Fe substituting for Cr in CrCuAl2 (space group P4/mmm) (1 in 8) was studied in DFT-r2SCAN (remark: doubtful), where its energy of substitution equals -0.35 eV.